Simulation summary

We ran r2SCAN+rVV10 on WO(P2O7) in C2/m and found that its bulk modulus is 65 GPa. We ran r²SCAN on the (011) surface of AlIr2O6 in No. 14 and found that its WF is 6.02 eV. We ran HSE06+D3 on LiMgInTe3 in No. 20 and found that its computed Eg (direct) is 2.59 eV, its bandgap calculated with spin–orbit coupling (SOC) is 2.28 eV, its D_calc is 4.69 g/cc and its decomposition energy (negative if stable) is 26 meV per atom. When Ni8PdCu in No. 83 is calculated with r2SCAN+rVV10, the magnetization M is 0.60 μB per atom. When Ni5Ga2SiB2 in No. 127 is calculated with r²SCAN, the D_calc is 7.80 g/cc, the atomization energy per atom is 4.81 eV per atom and the DOS at EF is 0.339 per eV per atom. When Y2HfO5 in C2/c is calculated with r²SCAN, the D_calc is 6.66 g/cc and the atomization energy per atom is 7.40 eV per atom. When the (10-10) surface of Ba8Pt3Bi3 in R3 is calculated with r2SCAN+rVV10, the surface energy σ is 0.54 J/m^2. When BaIrAs2 in Cmcm is calculated with r²SCAN, the magnetization M is 0.00 μB per atom.